Computed values

Task: estimate the DFT (r2SCAN) result for F at the Σ7 symmetric tilt grain boundary of bcc Mo with boundary plane (321) and tilt axis [-111] (0.93 nm² per solute atom) (remark: this method missed its lab check).
Answer: E_seg at the most favorable segregation site, relative to a substitutional site in bulk Mo (negative if bound) -2.70 eV